Simulation summary

Crystal & Symmetry & Theory & Bulk modulus K [GPa] \\
\hline
L12 Pd$_{3}$Ag & - & r2SCAN & 158 \\
LaAgIn & Imm2 & r2SCAN & 60 \\